r2SCAN meta-GGA predicts that the (111) surface plane of PbGe51 (space group P1) (remark: may be polar) has an E_surf of 1.0 J m-2.

r2SCAN meta-GGA predicts that the (311) surface plane of Ti3WCo2O (space group Fd-3m) has an E_surf of 2.7 J m-2.